Within PET-OMat-S (machine-learned potential), Mg_Li in ferroelectric TaLiO3 in R3c (on 1 of 8 sublattice sites) is found to have a substitutional energy of -0.6 eV.
Within DFT-PBEsol, Ru2NbTi in P4/mmm (at a (001) biaxial strain of +1%) is found to have a lattice constant a of 4.418 angstrom and a lattice parameter c of 3.060 angstrom.
Sb_Hg (next to 4 Te) in Hg2Cd2SeTe3 in R3m (on 1 of 8 sublattice sites) was studied in SevenNet-l3i5 (machine-learned potential), where its substitutional energy equals 0.8 eV.
Al2NbScSb2 in F222 was studied in PET-OMat-S (machine-learned potential), where its atomic volume equals 20 Å3/atom.
AlGaN2 in Cm was studied in PBE+D3 (remark: doubtful: it includes the strain energy of another functional's geometry), where its E_f equals -1.0 eV per atom.
Within SevenNet-l3i5 (machine-learned potential), the WC-type NbN(11-20) surface (film thickness 13.2 Å) is found to have a γ_surf of 2.8 J m⁻².
P_S in cooperite (PtS) (25% P doping) was studied in DFT (LDA), where its calculated widest DOS gap near the Fermi level EF equals 0.636 eV and its calculated gap between the highest occupied and lowest unoccupied levels equals 0.000 eV. Experiment gives undoped PtS (P42/mmc) a band gap of 0.64 eV (thermal gap).
Si substituting for Al in KAlTe2 in I4/mcm (under -2% of biaxial strain in the (001) plane, 1 in 8) was studied in DFT-PBEsol, where its substitutional energy equals 1.8 eV.
Within PBE+D3, a sheet of In2Ga2SSe3 in Cm (2 layers) is found to have a harmonic mean of the directional hole effective masses of 2.333 mₑ.
Within DFT-PBEsol, the NbAsP(100) surface in C2/m (film thickness 12.1 Å) (remark: doubtful: it includes the strain energy of another functional's geometry) is found to have a γ_surf of 1.7 J m⁻².
The (11-20) surface of PbHgS2 in R3m (4.1 Å film) was studied in HSE06@PBE, where its calculated lowest direct bandgap equals 2.927 eV.
Within DFT-PBE, Ba4F4ICl3 in I4mm (remark: doubtful: it includes the strain energy of another functional's geometry) is found to have an E_f of -3.2 eV per atom.
the GaInS3(001) surface in C2/m (film thickness 7.0 Å) was studied in DFT-r2SCAN (remark: doubtful: a label or description may not fit the structure that was computed), where its ionisation energy equals 5.9 eV.
InTl5Y2 in I4/mmm was studied in DFT-PBEsol, where its electronic DOS in a window of about ±0.4 eV centered on the Fermi energy equals 0.520 states/eV per atom.
the 4H-Ge(0001) surface (6.6-Å-thick slab passivated with hydrogen) was studied in DFT (LDA) (remark: doubtful: it includes the strain energy of another functional's geometry), where its γ (relative to bulk and molecular H2) equals 0.206 J m⁻².
the rutile SnO2(100) surface (film thickness 4.8 Å) was studied in DFT-PBE, where its avg. NN distance rNN equals 2.026 angstrom, its slab thickness between the outermost nuclei equals 4.513 angstrom and its smallest interatomic separation equals 2.020 angstrom.
Within DFT-PBEsol, the (11-20) surface of ZrSiC2 in P63mc (4.9 Å film) is found to have a WF of 3.6 eV.
Within DFT-r2SCAN, v_Cs[0] in cubic perovskite CdCsF3 (40-site supercell, all Δμ = 0 relative to the elemental phases) (remark: doubtful: it includes the strain energy of another functional's geometry) is found to have a formation enthalpy of 6.8 eV.
Within DFT-PBE, the Pb3Ge2Si(11-20) surface in P3m1 (film thickness 6.8 Å) is found to have an electronic DOS in a window of about ±0.2 eV centered on the Fermi energy of 0.378 states/eV per atom.
the IrRu(11-20) surface in P-6m2 (film thickness 4.1 Å) was studied in SevenNet-0 (machine-learned potential), where its γ_surf equals 2.9 J m⁻².
Within DFT-r2SCAN, Sn7Si in I-42m is found to have an electronic DOS in a window of about ±0.4 eV centered on the Fermi energy of 0.419 states/eV per atom.
Within DFT-PBEsol, v_S[0] in a sheet of WS2 (supercell size: 36 atoms) is found to have an electron affinity (EA) of 4.4 eV.
GeSb2S2Te2 in R3m was studied in DFT-HSE06, where its calculated lowest direct bandgap equals 0.783 eV.
Within rev-vdW-DF2, a sheet of Hf3ZrS8 in P2/m (1 layer) is found to have an electron affinity (EA) of 5.4 eV.